Calculated properties

NbZrHfTe6 (P3m1) (+1.6% biaxial strain in the (0001) plane, other dimensions held) was studied in HSE03, where its calculated band gap equals 0.0 eV.